Computed values

When a Zn atom (bonded to 4 O; 3.99 Å from the defect) at interstitial H (charge -1; as a hydroxyl; nearest metals Zn at 2.6 Å, Zn at 2.6 Å, Ga at 2.6 Å, Ga at 2.6 Å and In at 2.9 Å) in amorphous In-Ga-Zn-O (In:Ga:Zn = 1:1:2) is calculated with HSE06 on r2SCAN geometries (remark: such values missed their lab check; a learned potential made the glass; metals trap two of the electrons, and in HSE06 such forms are almost never as stable as charge +1; includes a lasting rearrangement of the glass), the ⁶⁷Zn quadrupole coupling constant (C_Q) is 27.7 MHz.
We ran transition-state theory on optB88-vdW//r2SCAN+rVV10 on the reaction [C4H12NSi]* + Ru(PhEt)(Et-chd) → [C4H12NSi]Ru(PhEt)* + Et-chd (Ru(PhEt)(Et-chd) = (1-ethyl-1,4-cyclohexadiene)(ethylbenzene)ruthenium) at a full inhibitor layer of bis(dimethylamino)dimethylsilane (bound by SiMe2(NMe2)2 + H* → SiC4H12N* + C2H7N; 0.7 per nm²) on methyl-functionalized amorphous SiO2 (model of SiOCH) with 2.8 Si-CH3/nm² and 1.4 OH/nm² (1.45 nm² cell, gas at 10 Pa) (remark: not checked against measurements; from a constrained structure, not a true saddle; one patch of a glass that a learned potential made; the slab may have a lower form; with estimated vibrations) and found that its log10 k_fwd (k_fwd in s⁻¹, adsorbed reactant) at 250 °C is -14.5.
We ran r2SCAN + transition-state theory on H interstitial in amorphous In-Ga-O (In:Ga = 2:1) (180-atom sample no. 4) (remark: a learned potential made the glass; the activation energy is too high, to judge by measurements) and found that its log10 diffusion coefficient (cm²/s) of the defect with charge +1 at T = 100 °C is -19.1, its log10 diffusion coefficient (cm²/s) of the defect with charge +1 at T = 200 °C is -15.4, its log10 diffusion coefficient (cm²/s) of the defect with charge +1 at T = 300 °C is -13.1 and its log10 diffusion coefficient (cm²/s) of the defect with charge +1 at T = 400 °C is -11.4.
When the reaction Pd* + CO(g) → Pd(CO)* at a top Pd atom (originally bonded to 4 Cl) on (110)-oriented α-PdCl2 (1.55 nm² cell) is calculated with r2SCAN+rVV10 (remark: not checked against measurements), the energy change on ligand uptake is -0.23 eV.
We ran HSE06 on N migration by the vacancy mechanism in HfO2 (Pca21) (path: the lowest for long-range travel along one line, on O's site, paired with a vacancy of O, charge -1) (remark: a change of spin could lower the barrier; a rival form or path lies close; not checked against measurements) and found that its lowest principal value of the elastic dipole difference, saddle point minus orientation-averaged ground state (positive = expansive) is -4.1 eV, its ΔP2 (ΔP1 ≤ ΔP2 ≤ ΔP3), principal values of the saddle-point elastic dipole minus the orientation-averaged ground-state dipole, positive = expansive is 1.7 eV and its maximum eigenvalue of the elastic dipole difference P_saddle − ⟨Pgs⟩, with ⟨ ⟩ the average over orientations (positive = expansive) is 13.1 eV.
We ran r²SCAN on Zr at the Σ5 (001) twist grain boundary in fcc Rh (most stable site, one solute atom per 0.72 nm²) and found that its r_min(Zr–Rh) measured from the solute is 2.76 Å, its Bader charge of the zirconium solute is 1.76 e and its Voronoi volume of the Zr solute is 15.9 Å^3.
When the coherent twin boundary on (111) in BN (boron nitride) (F-43m) (a rotation twin, with 2×10²⁰ free electrons per cm³) is calculated with HSE06 on r2SCAN geometries (remark: not checked against measurements; the cell has little or no gap), the planar fault energy is 102 mJ/m².
When O diffusion into the Cu(111) surface (2.0 O atoms/nm², from its most stable site on the surface to that up to 2.15 Å deep) is calculated with rev-vdW-DF2 + harmonic transition-state theory, the log₁₀ k (T = 200 °C, k in s⁻¹) is -2.9, the log₁₀ k (T = 300 °C, k in s⁻¹) is -0.2 and the log₁₀ k (T = 400 °C, k in s⁻¹) is 1.8.
When rupture of the Si–O linkage of Si(OH)F2-OSiH3 (a molecular model of SiO2) on attack by HF together with HCl in water (3 further explicit waters, etchant at 1 mol/L, its parts already together, associative path) is calculated with PBE0-D3(BJ)/SMD//B3LYP-D4 (remark: this method missed its lab check; the change with temperature is unreliable), the common logarithm of the transition-state theory (TST) rate per bond per second with 1 molar pre-associated etchant at 80 °C is 3.7.
When a C atom (in C12H15Ru; bonded to 2 H and 2 C; one of 2 alike) of reacted (benzene)(1,3-cyclohexadiene)ruthenium (turned into C12H15Ru (with H from the slab, on Si)) on H/Si0.5Ge0.5(100)-(2×1) with two H per dimer, one on each atom (coverage 0.82 per nm²) is calculated with r2SCAN on r2SCAN+rVV10 geometries (remark: one random arrangement of the alloy; other products may be lower), the Q_Bader of C (ground state) is 0.02 e, the Bader charge of C with the core hole (hole charge included) is -1.08 e and the adsorbate Bader electron gain in the core-hole state (overstates charge transfer) is 0.22.
When a surface Al vacancy on Al-terminated NiAl(111) (CsCl structure) (ideal cut, lowest-energy termination) is calculated with r2SCAN + transition-state theory with r2SCAN vibrations (remark: this method missed its lab check on pure metals' adatoms; this ideal face wouldn't be stable in equilibrium), the log10 of the surface-defect hopping diffusivity in cm²/s at 300 °C is -11.3, the log10 of the surface mass-transport diffusivity δD (cm³/s) at 100 °C, stoichiometric crystal is -32.0, the log10 of the surface mass-transport diffusivity δD (cm³/s) at 300 °C, stoichiometric crystal is -24.1 and the log10 of the surface mass-transport diffusivity δD (cm³/s) at 400 °C, stoichiometric crystal is -21.9.
We ran rev-vdW-DF2 on nickel incorporated at one Al lattice site 5.3 Å beneath the Al3Ta(110) surface (Al-terminated) (remark: this method missed its lab check on pure metals) and found that its energy of substituting an atom from ferromagnetic solid nickel for aluminum, with the removed atom going to solid aluminum is 0.22 eV.
We ran rev-vdW-DF2 on CH3CHCCCH2 on CsCl-type RuSi(110) terminated by both Ru and Si (remark: this method missed its lab check) and found that its adsorption energy (negative values indicate binding) is -2.47 eV and its ΔE_form (ref. CH4(g) and H2(g)) is 4.99 eV.
We ran r²SCAN on W on Ga's site with added H near the interface of amorphous Al2O3 on amorphous InGa3Zn2O8 (6.3 Å into the amorphous InGa3Zn2O8 from interface 1) (remark: one site in one model; includes a wider rearrangement of the stack; an unsure charge correction; not checked against measurements) and found that its hydrogen binding energy with respect to interstitial H 5.5 Å into amorphous InGa3Zn2O8 (positive = bound), Fermi level at the valence-band maximum of amorphous InGa3Zn2O8 is 0.83 eV and its H dissociation energy to interstitial H 5.5 Å into a-InGa3Zn2O8, EF at the CBM of a-InGa3Zn2O8 is 0.53 eV.
We ran harmonic transition-state theory on optB88-vdW//rev-vdW-DF2 on the reaction Ir(MeCp)(chd)* → Ir(cyclo[C(CH2)CHCHCHCH])(chd)* + H* on Ir(111) (chd: 1,3-cyclohexadiene) (remark: the same calculation in rev-vdW-DF2 missed its lab check on barriers) and found that its 200 °C forward rate constant, log10(k/s⁻¹) is 6.5, its 300 °C forward rate constant, log10(k/s⁻¹) is 7.8, its 400 °C forward rate constant, log10(k/s⁻¹) is 8.7, its 300 °C reverse rate constant per site at unit coverages, log10(k/s⁻¹) is -14.6 and its log10 of the reactive sticking coefficient at 300 °C is -0.1.
We ran r²SCAN on the Sc_Al defect in alpha-aluminum oxide (charge 0) and found that its 3-atom average of the O net atomic charge (Bader) at 2.0 Å from the defect center is -1.58 e, its 3-atom average of the O net atomic charge (Bader) at 2.1 Å from the defect center is -1.61 e, its Al Bader charge (one atom, 2.8 Å from the defect center) is 2.51 e, its 3-atom average of the Al net atomic charge (Bader) at 2.9 Å from the defect center is 2.51 e, its 3-atom average of the O net atomic charge (Bader) at 3.2 Å from the defect center is -1.68 e and its 2-atom average of the Al net atomic charge (Bader) at 3.2 Å from the defect center is 2.51 e.